Compound & Space group & System & Theory & Remark & m$_e$* [mₑ] \\
\hline
tricalcium tungstate & Fm-3m, No. 225 & at a pressure of 3 GPa & r2SCAN & doubtful & 0.88 \\
HgZn$_4$SeTe$_4$ & Cm, No. 8 & at a pressure of 4.5 GPa & PBEsol & - & 0.07 \\
Mg2GaAl3O8 & R3m & - & PBEsol & - & 0.34 \\
BaGa$_2$Se$_2$Te$_2$ & Cccm, No. 66 & - & HSE06 & - & 0.34 \\
ordered In$_{0.4}$Ga$_{0.6}$P & Imm2, No. 44 & (100) biaxial strain, ε = -1.6% & HSE06 & - & 0.36 \\
zircon-type LuVO4 & I41/amd & +1.5% biaxial strain in the (001) plane & r2SCAN & - & 1.20 \\
Cs$_2$AgRhCl$_6$ & Fm-3m, No. 225 & cell parameters taken from Rb$_2$AgRhCl$_6$ & PBEsol & - & 0.41 \\
MgSn$_4$S$_5$ & I4/m, No. 87 & - & r2SCAN & - & 0.35 \\
PbMgSeTe & Pmn2$_1$, No. 31 & - & WC & - & 0.26 \\
Ga$_2$AlP$_3$ & Cm, No. 8 & at a pressure of 2 GPa & WC & doubtful & 0.27 \\
Li$_2$CaPbCl$_6$ & R3, No. 146 & ε = +3% along [0001], all other strain components zero & PBEsol & - & 1.12 \\
C$_{13}$H$_{10}$N$_4$O$_5$ & C2, No. 5 & at a pressure of 1 GPa & LDA & doubtful & 3.28 \\